a learned potential, harmonic, on a structure that the potential relaxed and DFT didn't run on LaYIrI (P-3m1) finished: lowest zone-center optical phonon frequency (MLIP, imaginary shown as negative) = 28 cm^-1, maximum phonon frequency at Γ from a machine-learned interatomic potential (no NAC) = 181 cm^-1, lowest phonon frequency at cell-doubling wavevectors from a machine-learning potential (negative if imaginary) = 16 cm^-1, largest imaginary phonon frequency from a machine-learning potential (given as negative, 0 if none) = 0 cm^-1, highest phonon frequency from a machine-learned interatomic potential = 181 cm^-1, first moment of the normalised phonon DOS from a machine-learned potential = 100 cm^-1